Computed values

DFT (r2SCAN) gives the (001) surface of Zr2CuSi2 in C2/m a surface energy σ of 1.9 J m⁻².
DFT (r2SCAN) predicts that a monoclinic LuTiTaO<sub>6</sub>(11-1) slab in P2<sub>1</sub>/c has a surface energy σ of 1.3 J m⁻².
DFT (r2SCAN) gives a half-Heusler ScPtSb(111) slab (remark: may be polar) a surface energy σ of 1.5 J m⁻².
r²SCAN+rVV10 gives an orthorhombic Na<sub>5</sub>AsS<sub>4</sub>Br<sub>2</sub>(120) slab in Amm2 (remark: perhaps lowered by a distortion) a surface energy σ of 0.4 J m⁻².
DFT (PBEsol) predicts that a rhombohedral ZnAlPS(01-18) slab in R3m has a surface energy σ of 0.8 J m⁻².
DFT (r2SCAN) gives the (011) facet of potassium terbium fluoride K₃TbF₆ in P2₁/c a surface energy σ of 0.4 J m⁻².
r²SCAN+rVV10 gives the (011) surface of Sr2CaWO6 in P21/c (remark: perhaps lowered by a distortion) a surface energy σ of 1.4 J m⁻².
DFT (PBEsol) predicts that a monoclinic Dy<sub>2</sub>MgTiO<sub>6</sub>(10-1) slab in P2<sub>1</sub>/c has a surface energy σ of 1.5 J m⁻².
DFT (r2SCAN) predicts that an orthorhombic Ba<sub>7</sub>Sn<sub>3</sub>O<sub>2</sub>(010) slab in Cmmm has a surface energy σ of 0.3 J m⁻².
DFT (r2SCAN) predicts that an orthorhombic MgHg<sub>2</sub>O<sub>3</sub>(100) slab in Cmc2<sub>1</sub> has a surface energy σ of 0.6 J m⁻².
DFT (r2SCAN) gives a tetragonal Fe<sub>4</sub>Ge(321) slab in I4/m a surface energy σ of 2.1 J m⁻².
DFT (r2SCAN) gives a monoclinic Sr<sub>2</sub>Nb<sub>2</sub>O<sub>7</sub>(110) slab in C2/m a surface energy σ of 0.6 J m⁻².